Computed values

Task: estimate the r²SCAN result for Sr3Ca2Al9 (space group R-3m).
Answer: DOS at E_F 0.38 per eV per atom

Q: What does r²SCAN give for CrCo2Ni9 (space group P4/mmm)?
A: The DOS at E_F is 1.09 per eV per atom.

Q: What does r²SCAN give for La6Ni3Cu (space group P2_1/m)?
A: The DOS at E_F is 0.92 per eV per atom.

Task: estimate the r²SCAN result for Mg6PdAu3 (space group P2_1/m).
Answer: DOS at E_F 0.28 per eV per atom

Task: estimate the r²SCAN result for Dy4RhIn (space group F-43m).
Answer: DOS at E_F 0.51 per eV per atom

Task: estimate the r²SCAN result for MnNi15Zn4 (space group P4/mmm).
Answer: DOS at E_F 0.65 per eV per atom

Q: What does r²SCAN give for Y2RhZn2 (space group C2/c)?
A: The DOS at E_F is 0.76 per eV per atom.

Task: estimate the r2SCAN+rVV10 result for BaCuAgSb2 (space group P4/nmm).
Answer: DOS at E_F 0.35 per eV per atom